Simulation summary

We ran optB88-vdW//rev-vdW-DF2 on the reaction Si2H6* → 2 SiH3* on Si-terminated C54-TiSi2(111) precovered with 5.9 I per nm² (1.36 nm² cell) (remark: the same calculation in rev-vdW-DF2 missed its lab check on clean surfaces' barriers; the surface itself rearranges; the layer has a lower arrangement that the search missed; the saddle has no imaginary mode on a rigid slab; the layer rearranges into a higher form than its reference, and a lower one may exist) and found that its activation barrier for the back reaction starting from separately adsorbed products is 1.61 eV.
We ran harmonic transition-state theory on rev-vdW-DF2 on decomposition of SiH<sub>2</sub>Cl<sub>2</sub>* to SiH<sub>2</sub>Cl* + Cl* on Ru/Si-terminated RuSi(110) in the CsCl structure type, preloaded with 12.3 O/nm² (surface cell area 0.97 nm²) (remark: this method missed its lab check on clean surfaces' barriers; the layer has a lower arrangement that the search missed; the surface itself rearranges; the layer rearranges into a higher form than its reference, and a lower one may exist; the search may have missed a lower arrangement of the layer; may include a further rebuilding of the surface; only an estimate, as no saddle converged) and found that its log10 of the unblocked reaction probability per gas-surface encounter at 300 °C (no blocking by the layer) is -18.2.
When the reaction Cu* + Cl* + H(Me2amd)(g) → Cu(Me2amd)* + HCl(g) (Me2amd = N,N'-dimethylacetamidinate) at a top Cu atom (originally bonded to 4 Cl) on (001) facet of CuCl<sub>2</sub> (1.67 nm² surface cell) is calculated with HSE06-D3(BJ)//r2SCAN+rVV10 (remark: not checked against measurements; a ligand is more a radical than an anion; a lower magnetic state may exist; its electronic state is in doubt), the reaction energy of the ligand uptake step is 1.46 eV.
When gaseous AsO2Cl (name: chlorodioxoarsenic) is calculated with binary-encounter-Bethe (BEB) theory on G0W0 levels//ωB97X-D3(BJ) (remark: not checked against measurements), the electron energy E<sub>max</sub> at peak ionization cross section is 83 eV.
When interstitial Ni in amorphous Al<sub>3</sub>O<sub>3</sub>N (q = -1, midgap Fermi level, mean over the most stable site in each supercell) is calculated with PBEsol on r2SCAN geometries (remark: not checked against measurements; a learned potential made the glass), the solution energy referenced to bulk Ni is 3.78 eV and the formation energy with μ_Ni set to the energy of an isolated Ni atom is -1.68 eV.
When the reactant complex of the gas-phase protolysis Ru(Me-amd)2(CO)2 + HN(CH3)2 → Ru(N(CH3)2)(Me-amd)(CO)2 + HMe-amd (singlet; HMe-amd: N,N'-dimethylacetamidine, Me-amd: N,N'-dimethylacetamidinate) is calculated with r2SCAN-D4//ωB97X-D3(BJ) (remark: not checked against measurements), the relative enthalpy ΔH at 298 K (isolated reactants taken as zero) is -42.6 kJ/mol.
We ran transition-state theory on RPBE//r2SCAN+rVV10 on the reaction O-H* + O-Pd(acac)* → (O)2Pd* + Hacac (later ligand exchange; following O-H* + Pd(acac)2 → O-Pd(acac)* + Hacac; the grafted Pd is bonded to one O and one OH of the surface) on OH-terminated amorphous SiO<sub>2</sub> (4.1 OH nm⁻²) (1.45 nm² supercell) (remark: r2SCAN+rVV10 missed its lab check on barriers; may be largely strain; one patch of a glass that a learned potential made; the products lie above the transition state) and found that its lg k (k in s⁻¹) from the initial state at 100 °C is -2.2, its lg k (k in s⁻¹) from the initial state at 200 °C is 0.9, its lg k (k in s⁻¹) from the initial state at 300 °C is 3.0 and its lg k (k in s⁻¹) from the initial state at 400 °C is 4.4.
We ran PBEsol ΔSCF on r2SCAN+rVV10 geometries on an F atom (bonded to B) of intact adsorbed BF3 on MgO(100) (clean surface) (coverage = 0.71/nm2) (remark: its lab check passed, but had no case like this) and found that its F 1s binding energy (referenced to the vacuum level of the adsorbate-free surface, calibrated to one measured line) is 690.82 eV.
We ran ωB97M-V/C-PCM//B3LYP-D4 on the hydrolysis of the Si–C bond of SiF<sub>3</sub>-CH<sub>3</sub> (a low-k organosilicate cluster model) in aqueous solution (associative reaction in pure water with 6 more waters included explicitly) (remark: this method missed its lab check; the change with temperature is unreliable) and found that its log10 of the pseudo-first-order Eyring rate constant per bond in s⁻¹ at 80 °C in pure water is -10.8 and its log10 of the pseudo-first-order Eyring rate constant per bond in s⁻¹ at 160 °C in pure water is -8.2.
We ran r2SCAN + one-dimensional multiphonon theory with HSE06 coupling on Zn substituting for Si in 3C-SiC (total spin moment of 1 μB in the -1 charge state and 0 μB in the -2 charge state) (remark: such values missed their lab check badly, and real capture can be far faster) and found that its direct NMP electron capture cross section, 300 K, charge state -1 is 9.5e-19 cm².
We ran rev-vdW-DF2 on the reaction CH3CCH* → CH3CC* + H* on Co/Si-terminated CoSi2(110) (remark: this method missed its lab check) and found that its barrier height from the adsorbed reactant to the transition state is 1.73 eV and its E<sub>TS</sub> relative to the gas-phase reactant is -0.79 eV.
When the HF<sub>2</sub>⁻/NH<sub>4</sub>⁺ etching of the Ge-H bond of the GeH(SiH<sub>3</sub>)<sub>2</sub>-H cluster (model for SiGe) in water (extra explicit H2O: 3, etchant: 1 mol/L, preassociated, pathway: direct, no adduct) is calculated with ωB97M-V/SMD//B3LYP-D4 (remark: this method missed its lab check; ωB97M-V's barriers for Ge and SiGe are far above those from measured etch rates), the maximum Gibbs energy rise from the reactants or any minimum to a later transition state at 25 °C is 132.9 kJ/mol and the log10 of the pseudo-first-order Eyring rate constant per bond in s⁻¹ at 25 °C and 1 mol/L preassociated etchant is -10.5.
We ran TASK on V_N near the HfO<sub>2</sub>/GaN(0001) interface (in GaN, 1.5 Å from interface 1 (GaN (0001), Ga face, against HfO<sub>2</sub>), 4 Ga neighbours) (remark: one site in one model; the defect moves or rebonds away from this site; includes a wider rearrangement of the stack; not converged with the cell's size; the same calculation in HSE06 missed its lab check) and found that its (+3/+1) charge transition level above the VBM of GaN is 1.14 eV.
When a B atom (in B2H6; bonded to 4 H, and to Al of the surface) of reacted B2H6 (rearranged) on AlN(10-10) (clean surface) (coverage = 1.08/nm2) is calculated with PBEsol ΔSCF on r2SCAN+rVV10 geometries (remark: its lab check passed, but had no case like this; other products may be lower), the B 1s binding energy (referenced to the vacuum level of the adsorbate-free surface, calibrated to one measured line) is 194.54 eV.
When a defect pair of Mg substituting for Hf and N substituting for O in baddeleyite-type HfO<sub>2</sub> (charge 0, spin 1/2, on the O site with 3 Hf at a mean 2.08 Å, about C1 symmetry, nucleus: O with 3 Hf at 2.03 to 2.12 Å, 2.63 Å from the atom with the most spin) is calculated with HSE06 hybrid DFT, the ¹⁷O principal hyperfine coupling constant (smallest in magnitude) is -7.77 MHz, the intermediate-magnitude principal value of the ¹⁷O hyperfine tensor is -7.89 MHz, the principal component of A(¹⁷O) with the largest absolute value is -26.6 MHz and the core spin-polarisation contribution to A<sub>iso</sub>(¹⁷O) is 4.97 MHz.
We ran r2SCAN+rVV10 on a single Si-for-B substitution adjacent to adsorbed atomic hydrogen in a monolayer of hexagonal BN in vacuum (remark: the carrier is lower when delocalised; the conduction band edge is a weakly bound state; such values missed their lab check) and found that its (+/0) thermodynamic transition level below the conduction band edge is 6.89 eV.
When SiCl<sub>4</sub>(ads) → SiCl<sub>3</sub>(ads) + Cl(ads) over Cl-precovered (6.8 per nm²) Co/Si-terminated CoSi(100) (surface cell area 1.17 nm²) is calculated with RPBE//rev-vdW-DF2 (remark: the surface itself rearranges; the layer rearranges into a higher form than its reference, and a lower one may exist; DFT didn't follow the whole path; it binds differently on the clean surface), the ΔE<sub>TS</sub> relative to the clean surface (gas-phase reference for both) is 2.49 eV.
We ran r2SCAN-D4//ωB97X-D3(BJ) on the gas-phase ligand exchange between Ni(acac)2 and SiH<sub>2</sub>I<sub>2</sub> yielding Ni(acac)I and SiH<sub>2</sub>IOC(CH<sub>3</sub>)(CHC(CH<sub>3</sub>)(O)) (acac: acetylacetonate) (remark: not checked against measurements; a ground state's spin is unsure) and found that its ΔH‡(298 K) relative to separated reactants on the triplet surface is 9.2 kJ/mol.
We ran rev-vdW-DF2 on MoCl<sub>5</sub>* + SiI<sub>3</sub>* → MoCl<sub>4</sub>* + SiClI<sub>3</sub>* on the Mo/Si-terminated tetragonal MoSi<sub>2</sub>(110) surface and found that its d<sub>TS</sub>(Mo-Cl), breaking bond is 3.44 Å, its chlorine-silicon distance in the activated complex (bond being formed) is 2.64 Å, its modulus of the imaginary harmonic frequency of the transition structure on a rigid slab is 66 1/cm, its net adsorbate charge at the transition state from Bader analysis is -1.58 e and its zero-point vibrational energy correction to the forward reaction barrier is -0.01 eV.
We ran LAK on r2SCAN geometries on an O atom (bonded to 3 Ga; 3.30 Å from the defect) at an O vacancy holding one H (charge +1; as H on metal; the missing O was bonded to 1 In and 2 Ga; nearest metals Ga at 2.0 Å, In at 2.1 Å, Ga at 3.0 Å, Ga at 3.1 Å and Ga at 3.6 Å) in amorphous ternary oxide containing indium and gallium in a mole ratio of 1 to 5 (remark: such values missed their lab check; a learned potential made the glass) and found that its ¹⁷O NMR quadrupolar coupling parameter C_Q is 5.67 MHz.
When O atom migration along the coincidence-matched Rh(111)/TiN(111) heterointerface with N-terminated TiN (16:13 coincidence cell, rotation angle 13.9°, TiN strained by -0.4% and -0.4%) is calculated with GGA-PBEsol (remark: the same calculation in r2SCAN missed its lab check; an idealized interface; metastable, as the host can rebuild around the defect), the interstitial O migration energy along [-101] is 1.36 eV and the interstitial O migration energy along [1-21] is 1.36 eV.
We ran r2SCAN meta-GGA on an O atom (bonded to 3 Ga; 2.87 Å from the defect) at an O vacancy (charge +2; the missing O was bonded to 2 Ga and 1 Zn; nearest metals Zn at 2.1 Å, Ga at 2.4 Å, Ga at 2.6 Å, Ga at 2.9 Å and Ga at 3.2 Å) in amorphous Ga-Zn oxide (Ga:Zn = 5:1) (remark: such values missed their lab check; a learned potential made the glass) and found that its ¹⁷O NMR quadrupolar coupling parameter C_Q is 6.43 MHz and its η<sub>Q</sub> is 0.56.
We ran PBEsol on HSE06 geometries on B on Si's site next to F on O's site in Si2N2O [Cmc21] (charge -1, spin 1/2, about C1 symmetry, nucleus: F with 1 Si at 1.69 Å, part of the defect, 1.69 Å from the atom with the most spin) (remark: this charge is never the stable one) and found that its spin-up minus spin-down electron count in the atom's Voronoi cell is 0.118 electrons.
We ran r2SCAN meta-GGA on silicon-doped InAlP<sub>2</sub> (P-4m2) containing 6.8×10²⁰ cm⁻³ of substitutional Si_In (6.25% of that sublattice) (ordered alloy, neutral dopants in a periodic supercell, undoped r2SCAN lattice parameters, without SOC) (remark: not checked against measurements) and found that its ΔE<sub>V</sub> on doping (host-core aligned) is -0.050 eV, its valence-band-edge spectral weight after doping is 95 %, its Si character of the VBM is 0.3 %, its change in CBM energy due to doping, with the host atom cores as reference is -0.079 eV, its retained spectral weight at the conduction band minimum (CBM) is 94 % and its CBM weight on Si is 4.5 %.
We ran r2SCAN meta-GGA on O_i near the a-HfO<sub>2</sub>/a-Al<sub>2</sub>O<sub>3</sub> interface (interface 2, 0.1 Å into a-Al<sub>2</sub>O<sub>3</sub>, bonds to 1 Al + 2 Hf + 1 O (q = 0) and to 1 Al + 2 Hf (q = -2)) (remark: one site in one model; a metastable level in HSE06; not converged with the cell's size; the same calculation in HSE06 missed its lab check) and found that its (0/-1) charge transition level above the VBM of amorphous HfO<sub>2</sub> is 0.98 eV and its (-1/-2) charge transition level above the VBM of amorphous HfO<sub>2</sub> is 0.82 eV.
When the reaction 1/2 S2(g) → S(surface) on initially clean Ag(111) after adsorption of 10.4 S atoms per nm² (0.86 nm² surface cell) is calculated with rev-vdW-DF2//r2SCAN+rVV10 (remark: r2SCAN+rVV10 missed its lab check; a rebuilt layer, which a real surface needn't reach), the integral reaction energy at this coverage, averaged from zero coverage is -1.07 eV and the coverage-averaged reaction energy, 7.0 nm⁻² → this coverage is -0.88 eV.
When an O atom (bonded to 2 In and 1 Ga; 3.03 Å from the defect) at interstitial H (charge +1; as a hydroxyl; nearest metals Ga at 2.4 Å, In at 2.6 Å, Ga at 2.8 Å, Ga at 2.9 Å and In at 3.0 Å) in amorphous ternary oxide containing indium and gallium in a mole ratio of 2 to 1 is calculated with r2SCAN meta-GGA (remark: such values missed their lab check; a learned potential made the glass), the ¹⁷O NMR quadrupolar coupling parameter C_Q is 5.32 MHz and the η<sub>Q</sub> is 0.88.
When a defect pair of Mg substituting for Hf and W substituting for Hf in HfZrO<sub>4</sub> [Pc] (polar orthorhombic phase, Hf and Zr in alternate (001) planes, charge +1, spin 1/2, about C1 symmetry, nucleus: O with 2 Zr at 2.06 to 2.18 Å, 1 Hf at 2.07 Å and 1 Mg at 2.38 Å, 2.81 Å from the atom with the most spin) is calculated with r2SCAN on HSE06 geometries, the C<sub>Q</sub>(¹⁷O) is -1.38 MHz and the spin-up minus spin-down electron count in the atom's Voronoi cell is 0.027 electrons.
When one impact of a neutral 35 eV Ar atom on bare amorphous InGaZnO4 (incident along the normal, aimed at a point 0.1 Å from the middle of the widest gap between the top atoms, on a line that passes 1.13 Å from O 1.8 Å below the top and 1.83 Å from Zn 2.4 Å below the top, slab at 0 K, depths below the host's highest atom, negative above it) is calculated with r2SCAN molecular dynamics (remark: one trajectory, not a mean; a learned potential made the glass), the projectile depth in the 35.4 fs snapshot is 2.34 Å, the projectile depth in the 42.7 fs snapshot is 2.73 Å, the projectile depth in the 65.2 fs snapshot is 3.50 Å, the projectile depth in the 83.4 fs snapshot is 3.69 Å, the projectile depth in the 181.5 fs snapshot is 3.31 Å and the projectile depth in the 261.7 fs snapshot is 1.46 Å.
When one K atom on free-standing monolayer 1H-NbS2 with two S vacancies, one in each face and as close as they can be (where it lands) is calculated with rev-vdW-DF2, the shortest potassium–sulfur distance is 3.46 Å.
When Re substituting for Cd in CdTe (total magnetic moment 4 μB for q = +1 and 5 μB for q = 0, metastable configuration at q = +1) is calculated with r2SCAN meta-GGA (remark: from an extrapolated curve; such barriers missed their lab check, and real ones can be far lower), the classical h⁺ capture barrier (CCD curve crossing, q<sub>initial</sub> = 0) is 0.13 eV.
We ran r2SCAN with half a core hole on an O atom (neighbours Ga at 1.86 Å (which has 4 O), Ga at 1.98 Å (5 O), In at 2.19 Å (6 O)) in amorphous In-Ga-Zn oxide (In:Ga:Zn = 2:1:1) (defect-free, quenched sample 6, 1 eV broadening, energy scale calibrated to ZnO's measured peak) (remark: such values missed their lab check; a learned potential made the glass) and found that its photon energy at which the O K-edge absorption cross section first reaches 0.25 Mb is 532.22 eV, its centre of gravity of the oxygen K-edge X-ray absorption spectrum over 528–548 eV is 538.77 eV, its photon energy of the 1st of 4 absorption maxima at the oxygen K edge is 534.1 eV, its O K-edge photoabsorption peak location (no. 2 of 4) is 535.9 eV, its O K-edge XANES peak position (peak 3 of 4) is 540.0 eV and its E<sub>peak</sub> (O K-edge XAS, peak 4 of 4) is 546.3 eV.